Calculated properties

The (0 0 1) face of MoNiP [Pnma, #62] (thickness t = 10.4 Å) was studied in PBEsol+DMFT, where its long-time d-shell moment in the paramagnet (maximum over sites) equals 0.258 μ_B, its highest instantaneous on-site magnetic moment of the d electrons equals 1.815 μ_B and its effective mass enhancement equals 1.215.
The (1 0 1) face of TaCu5 [P4/mmm, #123] (thickness t = 7.8 Å) was studied in DFT-PBEsol, where its specific surface energy equals 2.11 J/m^2.